Simulation summary

Compound & Symmetry & Method & Mean atomic volume [A^3/atom] \\
\hline
ordered Sc$_{0.5}$Al$_{0.5}$N & R3m & PET-MAD-S 1.6 (machine-learned potential) & 12.4 \\